Simulation summary

Task: estimate the DFT-PBE result for a (110) film of InAs (about 9 Å thick, with Sb for the outermost As).
Answer: ionization energy 4.47 eV

Q: What does HSE03 give for Bi2FeAlO6 [R3]?
A: The calculated largest spacing between adjacent energy levels near the Fermi level is 2.813 eV, the calculated energy of the lowest unoccupied state relative to the highest occupied state is 2.813 eV and the largest on-site spin moment is 4.187 μ_B.